Calculated properties

At the transition-state theory on rev-vdW-DF2//r2SCAN+rVV10 level, the reaction MoOF5* + H2 → MoHF5(OH)* on amorphous Al2O3 with 7.2 OH per nm², carrying the product of MoF6 → MoF5* + F* (with one of the surface's O pulled off it and onto the Mo in the product's settled form, so that the unit has no bond to the surface) (A = 1.11 nm², P = 10 Pa) (remark: not checked against measurements; one patch of a glass that a learned potential made; the precursor's own reaction is doubtful; the product can fall back, so it assumes a further step that takes 1 s; the slab has a lower form; with estimated vibrations) shows a log10 of the net rate per site in s⁻¹ at 150 °C, ignoring competing reactions of -27.8, a log10 of the net rate per site in s⁻¹ at 250 °C, ignoring competing reactions of -24.7, a log10 of the net rate per site in s⁻¹ at 350 °C, ignoring competing reactions of -22.6 and a log10 of the net rate per site in s⁻¹ at 450 °C, ignoring competing reactions of -21.1. At the transition-state theory on r2SCAN+rVV10 level, the reaction MoCp2H2 → MoH(C5H5)2* + H* (MoCp2H2 = bis(cyclopentadienyl)dihydridomolybdenum) at a full inhibitor layer of butanethiol (bound by BuSH → C4H9* + S* + ½ H2; 2.7 per nm²), less one molecule per cell, on clean W(110) (A = 1.48 nm², P = 10 Pa) (remark: not checked against measurements; assumes that the H is carried off; the inhibitors move aside, over an unknown barrier; with estimated vibrations) shows a log10 of the net rate per site in s⁻¹ at 150 °C, ignoring competing reactions of 4.2, a log10 of the net rate per site in s⁻¹ at 250 °C, ignoring competing reactions of 4.2 and a log10 of the net rate per site in s⁻¹ at 350 °C, ignoring competing reactions of 4.1. At the transition-state theory on r2SCAN+rVV10 level, the reaction CoCp2 → C10H9Co* + H* (by C-H scission; CoCp2 = bis(cyclopentadienyl)cobalt) at a full inhibitor layer of aniline (bound by aniline → C6H6N* + ½ H2; 5.4 per nm²), less one molecule per cell, on clean Cu(111) (A = 1.48 nm², P = 10 Pa) (remark: not checked against measurements; a higher saddle may lie on the way; an unconfirmed saddle; assumes that the H is carried off; with estimated vibrations) shows a log10 of the net rate per site in s⁻¹ at 150 °C, ignoring competing reactions of -28.1, a log10 of the net rate per site in s⁻¹ at 250 °C, ignoring competing reactions of -23.0 and a log10 of the net rate per site in s⁻¹ at 350 °C, ignoring competing reactions of -19.5. According to transition-state theory on rev-vdW-DF2//r2SCAN+rVV10, the reaction SiMe3(NMe2) → SiMe3* + NMe2* (with further changes of bonds; SiMe3(NMe2) = (dimethylamino)trimethylsilane) on HfO₂(1̄11) (monoclinic, hydroxylated, terminal OH 2.3/nm², bridging OH 2.3/nm²) (A = 1.31 nm², P = 10 Pa) (remark: this method missed its lab check on sticking probabilities; a lower path may exist; other bonds change too; with estimated vibrations) has a log10 of the net rate per site in s⁻¹ at 150 °C, ignoring competing reactions of -7.4, a log10 of the net rate per site in s⁻¹ at 250 °C, ignoring competing reactions of -6.6, a log10 of the net rate per site in s⁻¹ at 350 °C, ignoring competing reactions of -6.0 and a log10 of the net rate per site in s⁻¹ at 450 °C, ignoring competing reactions of -5.6. At the transition-state theory on optB88-vdW//r2SCAN+rVV10 level, the reaction MoF6 → MoF5* + F* at a full inhibitor layer of acetylacetone (enol) (bound by Hacac → C5H7O2* + ½ H2; 3.4 per nm²), less one molecule per cell, on bare TiN(100) (1.78 nm² cell, gas at 10 Pa) (remark: not checked against measurements; its electronic state is in doubt; other bonds change too; the product can fall back, so it assumes a further step that takes 1 s; with estimated vibrations) shows a log10 of the net rate per site in s⁻¹ at 250 °C, ignoring competing reactions of 2.9, a log10 of the net rate per site in s⁻¹ at 400 °C, ignoring competing reactions of 2.4 and a log10 of the net rate per site in s⁻¹ at 550 °C, ignoring competing reactions of 2.2. According to transition-state theory on optB88-vdW//r2SCAN+rVV10, the reaction AsH3 → AsH2* + H* on buckled-dimer p(2×2) phase of the clean Si₀.₅Ge₀.₅ (100) face (A = 1.22 nm², P = 10 Pa) (remark: r2SCAN+rVV10 missed its lab check on sticking probabilities; a by-product's leaving isn't counted; a lower path may exist; one random arrangement of the alloy; the product can fall back, so it assumes a further step that takes 1 s) has a log10 of the net rate per site in s⁻¹ at 150 °C, ignoring competing reactions of 4.4, a log10 of the net rate per site in s⁻¹ at 250 °C, ignoring competing reactions of 2.7, a log10 of the net rate per site in s⁻¹ at 350 °C, ignoring competing reactions of 0.5 and a log10 of the net rate per site in s⁻¹ at 450 °C, ignoring competing reactions of -1.1. At the transition-state theory on rev-vdW-DF2//r2SCAN+rVV10 level, the reaction SiMe3(NEt2) → C7H18NSi* + H* (by C-H scission; SiMe3(NEt2) = (diethylamino)trimethylsilane) on clean Mo(110) (A = 1.12 nm², P = 10 Pa) (remark: this method missed its lab check on sticking probabilities; assumes that the H is carried off) shows a log10 of the net rate per site in s⁻¹ at 150 °C, ignoring competing reactions of 4.3, a log10 of the net rate per site in s⁻¹ at 250 °C, ignoring competing reactions of 4.1, a log10 of the net rate per site in s⁻¹ at 350 °C, ignoring competing reactions of 3.3 and a log10 of the net rate per site in s⁻¹ at 450 °C, ignoring competing reactions of 2.7. At the transition-state theory on r2SCAN+rVV10 level, the reaction Ru(tmm)(CO)3 → Ru(tmm)(CO)2* + CO (Ru(tmm)(CO)3 = tricarbonyl(trimethylenemethane)ruthenium) at a full inhibitor layer of (dimethylamino)trimethylsilane (bound by SiMe3(NMe2) + H* → SiC3H9* + C2H7N; 0.7 per nm²) on methyl-terminated amorphous SiO₂ with residual OH (2.8 Si-CH₃ and 1.4 OH per nm²), a model of SiOCH (A = 1.45 nm², P = 10 Pa) (remark: not checked against measurements; one patch of a glass that a learned potential made; the slab may have a lower form; with estimated vibrations) shows a log10 of the net rate per site in s⁻¹ at 150 °C, ignoring competing reactions of -17.3, a log10 of the net rate per site in s⁻¹ at 250 °C, ignoring competing reactions of -14.1 and a log10 of the net rate per site in s⁻¹ at 350 °C, ignoring competing reactions of -11.9. According to transition-state theory on rev-vdW-DF2//r2SCAN+rVV10, the reaction O-[C3H9Si]* + HfCl4 → O-HfCl3* + [C3H9Si]Cl at a full inhibitor layer of (dimethylamino)trimethylsilane (bound by SiMe3(NMe2) + H* → SiC3H9* + C2H7N; 2.0 per nm²) on β-phase Si₃N₄(0001) covered by 6.0 OH and 6.0 NH per nm² (A = 1.50 nm², P = 10 Pa) (remark: not checked against measurements; the slab has a lower form; with estimated vibrations) has a log10 of the net rate per site in s⁻¹ at 150 °C, ignoring competing reactions of -22.3, a log10 of the net rate per site in s⁻¹ at 250 °C, ignoring competing reactions of -18.3 and a log10 of the net rate per site in s⁻¹ at 350 °C, ignoring competing reactions of -15.5. At the transition-state theory on r2SCAN+rVV10 level, the reaction HfCp(NMe2)3 → C11H22HfN3* + H* (by C-H scission; HfCp(NMe2)3 = (cyclopentadienyl)tris(dimethylamido)hafnium) at a full inhibitor layer of 3-hexyne (bound by hexyne → C6H9* + ½ H2; 3.2 per nm²) on bare Ru(0001) (1.57 nm² cell, gas at 10 Pa) (remark: not checked against measurements; a product has no bond to the surface, and might desorb; assumes that the H is carried off; with estimated vibrations) shows a log10 of the net rate per site in s⁻¹ at 150 °C, ignoring competing reactions of -17.3, a log10 of the net rate per site in s⁻¹ at 250 °C, ignoring competing reactions of -15.3 and a log10 of the net rate per site in s⁻¹ at 350 °C, ignoring competing reactions of -13.9. At the transition-state theory on ωB97M-V//r2SCAN+rVV10 level, the reaction O-H* + HfCl4 → O-HfCl3* + HCl on 4H-SiC(0001), with one OH on each top Si atom (0.98 nm² cell, gas at 10 Pa) (remark: r2SCAN+rVV10 missed its lab check on sticking probabilities; an unconfirmed saddle; on the hexagonally stacked one of this polytype's two terraces; with estimated vibrations) shows a log10 of the net rate per site in s⁻¹ at 150 °C, ignoring competing reactions of 4.2, a log10 of the net rate per site in s⁻¹ at 250 °C, ignoring competing reactions of 4.1, a log10 of the net rate per site in s⁻¹ at 350 °C, ignoring competing reactions of 4.1 and a log10 of the net rate per site in s⁻¹ at 450 °C, ignoring competing reactions of 4.0. At the transition-state theory on HSE06-D3(BJ)//r2SCAN+rVV10 level, the reaction SiH4 → SiH3* + H* (opening one of the surface's Si-Si bonds) on Si(100)-(2×1), with one H on each dimer atom (1.18 nm² cell, gas at 10 Pa) (remark: r2SCAN+rVV10 missed its lab check on sticking probabilities) shows a log10 of the net rate per site in s⁻¹ at 150 °C, ignoring competing reactions of -21.8, a log10 of the net rate per site in s⁻¹ at 250 °C, ignoring competing reactions of -17.1, a log10 of the net rate per site in s⁻¹ at 350 °C, ignoring competing reactions of -13.9 and a log10 of the net rate per site in s⁻¹ at 450 °C, ignoring competing reactions of -11.6. According to transition-state theory on HSE06-D3(BJ)//r2SCAN+rVV10, the reaction O-H* + Zr(NMe2)4 → O-Zr(NMe2)3* + HNMe2 (Zr(NMe2)4 = tetrakis(dimethylamido)zirconium) on hydroxylated monoclinic ZrO₂(1̄11) with 4.5 bridging OH nm⁻² (A = 1.33 nm², P = 10 Pa) (remark: r2SCAN+rVV10 missed its lab check on sticking probabilities; a lower path may exist; includes a rearrangement of the surface) has a log10 of the net rate per site in s⁻¹ at 150 °C, ignoring competing reactions of 4.2, a log10 of the net rate per site in s⁻¹ at 250 °C, ignoring competing reactions of 4.1, a log10 of the net rate per site in s⁻¹ at 350 °C, ignoring competing reactions of 4.1 and a log10 of the net rate per site in s⁻¹ at 450 °C, ignoring competing reactions of 4.1. According to transition-state theory on rev-vdW-DF2//r2SCAN+rVV10, the reaction MoOCl4 → MoOCl3* + Cl* on amorphous TiO₂ surface bearing 4.1 OH groups per nm² (A = 1.46 nm², P = 10 Pa) (remark: this method missed its lab check on sticking probabilities; a lower path may exist; one patch of a glass that a learned potential made; the product can fall back, so it assumes a further step that takes 1 s) has a log10 of the net rate per site in s⁻¹ at 150 °C, ignoring competing reactions of 0.4, a log10 of the net rate per site in s⁻¹ at 250 °C, ignoring competing reactions of -2.5, a log10 of the net rate per site in s⁻¹ at 350 °C, ignoring competing reactions of -4.4 and a log10 of the net rate per site in s⁻¹ at 450 °C, ignoring competing reactions of -5.7. At the transition-state theory on optB88-vdW//r2SCAN+rVV10 level, the reaction [C5H7O2]* + Ru(tmm)(CO)3 → [C5H7O2]Ru(tmm)(CO)2* + CO (Ru(tmm)(CO)3 = tricarbonyl(trimethylenemethane)ruthenium) at a full inhibitor layer of acetylacetone (enol) (bound by Hacac → C5H7O2* + H*; 2.6 per nm²) on bare TiSi₂ (C54) (001) (A = 1.57 nm², P = 10 Pa) (remark: not checked against measurements; a higher saddle may lie on the way; from a constrained structure, not a true saddle; the slab has a lower form; with estimated vibrations) shows a log10 of the net rate per site in s⁻¹ at 150 °C, ignoring competing reactions of -26.3, a log10 of the net rate per site in s⁻¹ at 250 °C, ignoring competing reactions of -21.7 and a log10 of the net rate per site in s⁻¹ at 350 °C, ignoring competing reactions of -18.6. At the transition-state theory on optB88-vdW//r2SCAN+rVV10 level, the reaction Ru(dmbd)(CO)3 → C9H9O3Ru* + H* (by C-H scission; Ru(dmbd)(CO)3 = tricarbonyl(2,3-dimethylbutadiene)ruthenium) on clean Co(0001) (A = 0.84 nm², P = 10 Pa) (remark: r2SCAN+rVV10 missed its lab check on sticking probabilities; assumes that the H is carried off; crowded by its periodic images; with estimated vibrations) shows a log10 of the net rate per site in s⁻¹ at 150 °C, ignoring competing reactions of 4.2, a log10 of the net rate per site in s⁻¹ at 250 °C, ignoring competing reactions of 4.1, a log10 of the net rate per site in s⁻¹ at 350 °C, ignoring competing reactions of 4.1 and a log10 of the net rate per site in s⁻¹ at 450 °C, ignoring competing reactions of 4.1.